First-principles data

crystal	symmetry	system	functional	remark	result
Cd0.625Pb0.375S	P63/mmc	random alloy	HSE06	The cell didn't keep the structure that is given, since the atoms of one kind of site moved 0.66 Å together, its atoms lie 0.49 Å (rms) from their sites and it was strained by 34%, so its values are those of a distorted form	computed bandgap energy 1.69 eV
GaTe0.636S0.364	P63/mmc	random alloy	r²SCAN+rVV10	-	formation energy -0.51 eV per atom
BaxSr1−xMoO4 (x = 0.75)	I4_1/a, #88	random-alloy phase	HSE06	-	bandgap calculated with spin–orbit coupling (SOC) 5.49 eV; computed bandgap bowing coefficient b 0.04 eV
C4H5AgN2	P21/c	O on N's site, site 4e at 0.34 0.75 0.36	r²SCAN+rVV10 with HSE06 band edges	further charges may be stable	E(-/+) - E_VBM 2.44 eV; E_CBM - E(-/+) 2.14 eV
orthorhombic CaMgGe	Pnma, #62	Ge vacancy defect	r²SCAN with HSE06 band edges	further charges may be stable	unpaired electron count at charge +1 1
(0 1 0)-oriented wurtzite-stannite Cu2MnGeSe4 surface	-	terminated by 2 Se, with 2 Cu beneath, from the bulk band edges	HSE06	-	conduction band minimum below the vacuum level 4.28 eV
(1 0 0)-oriented tetragonal MgRu2Ga2 surface	P4/mbm, #127	Mg-terminated, with Ga beneath and, on the other side, Ga-terminated, with Ru beneath	r²SCAN	-	averaged surface energy E_surf 1.60 J m-2; mean direction-averaged surface stress (tensile positive) 2.1 N/m
Mo0.75Nb0.25Se2	R3m	random alloy	r²SCAN+rVV10	-	V/N 20.8 Å³/atom
tetragonal Ag2CdSiTe4	I-42m, #121	Te antisite on the Si site, growth conditions most conducive to defect formation	r²SCAN+rVV10 with HSE06 band edges	-	defect formation energy at mid-gap 1.38 eV
YAG (Y3Al5O12)	Ia-3d, #230	Y self-interstitial	HSE06	-	E(2+/3+) - E_VBM 5.17 eV; E_CBM - E(2+/3+) 1.13 eV
(10-11)-oriented hexagonal SrYPd4In2 surface	P-6m2, #187	In-terminated, with Y beneath	r²SCAN	-	workfunction 3.50 eV
(0001)-oriented trigonal CaBiRuO6 surface	P-31c, #163	terminated by half a plane of Ca, with 3 O beneath, from the bulk band edges	r²SCAN	-	ionization potential 7.19 eV